compound, symmetry, system, functional, remark, electron band mass [m_0], experimental value
Ca2MnO3, Immm, +1.2% uniaxial strain along [010], DFT (LDA), -, 1.55, -
NaLuTe2, R-3m, -, DFT-HSE06, -, 0.42, -
BeZn3SeTe3, "Amm2, No. 38", -, DFT-r2SCAN, -, 0.15, -
Si2H2Cl4, P21/c, "+1.5% uniaxial strain along [001], other dimensions held", rVV10, doubtful, 1.77, -
HgZn3S2Se2, R3m, -, mBJ, -, 0.20, -
C4H7I2NTe2, "Cc, No. 9", -, DFT-PBEsol, doubtful, 1.88, -
Mg2LuSbO6, "C2/m, No. 12", -, mBJ, -, 0.46, -
chalcopyrite AgGaS2, I-42d, -, DFT-PBEsol, -, 0.13, -
GeClBr, "C2/m, No. 12", at 2 GPa, DFT (LDA), -, 0.40, -
ordered In0.25Ga0.5Al0.25As, "Pm, No. 6", -1.5% uniaxial strain along [100], DFT-PBEsol, doubtful: the gap is so narrow that the bands may be inverted, 0.03, -
KLaSn2O6, "P4/mmm, No. 123", "+2.4% uniaxial strain along [100], other dimensions held", SCAN, -, 0.22, -
chalcopyrite CdSnP2, "I-42d, No. 122", +1% biaxial strain in the (100) plane, DFT-HSE06, -, 0.08, unstrained CdSnP2 (I-42d): electron mass = 0.035 m_e (density-of-states)
ordered BeSiP0.5As1.5, "C2, No. 5", -, DFT-PBEsol, -, 0.35, -
C12H32N2S9, "C2, No. 5", -, HSE06+D3(BJ), doubtful, 4.13, -
ordered CsAl0.5Ga0.5S2, "C2, No. 5", -, DFT-PBEsol, -, 0.40, -
K4InBrCl4, "Cm, No. 8", +1.2% biaxial strain in the (001) plane, AM05, doubtful, 0.65, -
C8H8Br4, "P2_1/c, No. 14", at 1 GPa, rVV10, doubtful, 2.15, -
chalcopyrite CdSiAs2, I-42d, -, DFT-r2SCAN, -, 0.08, -
ordered In0.5Al0.5Se, "I-42d, No. 122", at 2 GPa, GLLB-SC, -, 0.34, -
MgGa2Se3Te, "C2, No. 5", -, DFT-PBEsol, -, 0.17, -
ScInPbBr6, P312, -, DFT-PBEsol, -, 2.89, -
Al8C2S7O, "Cm, No. 8", +1.5% biaxial strain in the (010) plane, MS-PBEl, -, 0.35, -
AcCd2BiO6, "R3, No. 146", -2.4% biaxial strain in the (0001) plane, mBJ, -, 0.44, -
CsRb2I3Br6, "C2/m, No. 12", -, DFT-PBEsol, -, 0.72, -
RbCdCl2Br, P4/mmm, -, DFT (LDA), -, 0.19, -
ZnN6, "C2, No. 5", -1% biaxial strain in the (001) plane, DFT-PBEsol, doubtful, 1.28, -
Mg2CdI6, "C2/m, No. 12", at 8 GPa, rMS-RPBEl, -, 0.49, -
Ga6PAs5, "C2, No. 5", -, DFT (LDA), -, 0.02, -
LiAlSe2, I-42d, -, DFT-PBEsol, -, 0.40, -
PbPdSe2O6, "C2/c, No. 15", -, DFT-HSE06, -, 1.42, -
AlLuO3, "R-3c, No. 167", -, DFT-PBEsol, -, 0.33, -
LiScO2, "R-3m, No. 166", -, DFT-HSE06, -, 0.58, -